{"formula": "missing O atom with 2 F atoms added, near the boundary of amorphous HfO2 on amorphous SiO2", "case": "in the amorphous HfO2, 1.2 Å away from interface 1", "xc": "HSE06 hybrid DFT", "remark": "one site in one model; a nearby site is lower; a lower state of another sort isn't counted; a lower structure may be missing; includes a wider rearrangement of the stack; not checked against measurements", "binding energy (positive if bound) relative to 2 separate atoms of interstitial F 4.7 Å into the amorphous HfO2 (Fermi level at the VBM of amorphous HfO2) [eV]": -3.13, "binding energy (positive if bound) relative to 2 separate atoms of interstitial F 4.7 Å into the amorphous HfO2 (Fermi level at mid-gap of amorphous HfO2) [eV]": 2.50}